DFT results

| Formula | Symmetry | Theory | Remark | Mean electron effective mass [electron masses] |
|---|---|---|---|---|
| ZnHgMg2Te4 | No. 156 | PBEsol | - | 0.07 |
| In3Al4As4P3 | R3m | r²SCAN | - | 0.36 |
| ordered In0.4Ga0.6N | No. 160 | r²SCAN | - | 0.09 |
| TiHfN2O | No. 107 | LDA | doubtful | 0.31 |